{"compound": "reactant adduct in the vapor-phase protolysis step Al(CH3)2Cl + CH3CH2OH → Al(CH3CH2O)(CH3)2 + HCl", "system": "singlet", "method": "ωB97X-D3(BJ)", "Al–Cl distance (bond broken in the reaction) [Å]": 2.16, "Mayer bond order of the Al–Cl bond broken in the reaction": 1.01, "H–O distance (bond broken in the reaction) [Å]": 0.97, "Mayer bond order of the H–O bond broken in the reaction": 0.93, "Al–O distance (bond formed in the reaction) [Å]": 1.97, "Al-O MBO (bond formed on reaction)": 0.47}